Calculated properties

Sc$_2$Au$_4$ZnAl (R$\bar{3}$m) by r²SCAN → resistivity times mean free path along worst axis 12.3 ×10⁻¹⁶ Ω m²
ZnInGa$_2$ (P4/mmm) by r²SCAN → permittivity at 633 nm (ε1) -54, permittivity at 633 nm (ε2) 20